First-principles data

polar orthorhombic (Pca21) ZrO2 with Sc on 12.5% of the cation sites and compensating vacancies on 3.12% of the O sites, (111) film at 0% biaxial strain, one quasi-random Zr28Sc4O62 cell, uniform polarization reversal with oxygen crossing the cation planes, through Pbcm; r2SCAN+rVV10 (remark: the polar phase is strongly distorted); saddle-point volume per cation site 33.43 Å³; calculated bandgap energy (at the transition state) 3.6 eV